Simulation summary

* SrPtTeO6 (P312, #149), neutral interstitial Xe (Xe_i), 27-atom supercell, elemental reference states: DFT-PBEsol defect formation energy 5.23 eV
* CaTi2O4 (Cmcm, #63), substitutional Ba on the Ca site (Ba_Ca), 25% Ba doping: AM05 mean density of states in a window of roughly ±0.4 eV centred on EF 0.435 states/eV per atom